DFT results

| Crystal | Space group | Case | Functional | Largest magnetic moment on any atom calculated with r2SCAN+U+V [μB] |
|---|---|---|---|---|
| Ba3TiS5 | I4/mcm | element: Ti | r²SCAN+U+V (U and V by linear response) | 0.00 |